DFT results

When Si at the Σ17 (530)[001] symmetric tilt grain boundary in bcc W (substituting on the most open W site, one solute atom per 0.88 nm²) is calculated with r2SCAN (remark: this method missed its lab check), the E_seg relative to a substitutional site in bulk W (negative if bound) is -0.57 eV.